compound; space group; theory; remark; energy relative to the composition-weighted average of GeSi7C2 and PbSi7C2 in their Cm forms [meV per atom]
PbGeSi14C4; P1; DFT-LDA; doubtful: it includes the strain energy of another functional's geometry; 0.605